Computed values

tetragonal Zr2Cu4As5 (I4/mmm, No. 139); r²SCAN; resistivity–mean free path product along the worst axis: 83.5 ×10⁻¹⁶ Ω m²
hexagonal LaMgGa (P-62m, No. 189); r²SCAN; resistivity–mean free path product along the worst axis: 182 ×10⁻¹⁶ Ω m²
tetragonal Ba2Au4Ge3Si (P-4m2, No. 115); r²SCAN; resistivity–mean free path product along the worst axis: 33.5 ×10⁻¹⁶ Ω m²
Y2HfAlN (P4/mmm); r²SCAN; resistivity–mean free path product along the worst axis: 15.8 ×10⁻¹⁶ Ω m²
orthorhombic Zn5Al3 (Cmmm, No. 65); r²SCAN; resistivity–mean free path product along the worst axis: 6.88 ×10⁻¹⁶ Ω m²
ScZr3Ni2 (Pmc21); r²SCAN; resistivity–mean free path product along the worst axis: 30.8 ×10⁻¹⁶ Ω m²
orthorhombic Y2RhIn3 (Pmm2, No. 25); r²SCAN; resistivity–mean free path product along the worst axis: 45.1 ×10⁻¹⁶ Ω m²
orthorhombic Sr2MgGa3 (Fmmm, No. 69); r²SCAN; resistivity–mean free path product along the worst axis: 44.3 ×10⁻¹⁶ Ω m²
rhombohedral ScTaMn4 (R3m, No. 160); r²SCAN; resistivity–mean free path product along the worst axis: 21.0 ×10⁻¹⁶ Ω m²; spin polarization of the current: 60 %
monoclinic Y6As5Se (C2/m, No. 12); r²SCAN; resistivity–mean free path product along the worst axis: 36.5 ×10⁻¹⁶ Ω m²
La2Sc3Si4 (Pnma); r²SCAN; resistivity–mean free path product along the worst axis: 50.8 ×10⁻¹⁶ Ω m²
tetragonal La2MgSnC (P4/mmm, No. 123); r²SCAN; resistivity–mean free path product along the worst axis: 83.3 ×10⁻¹⁶ Ω m²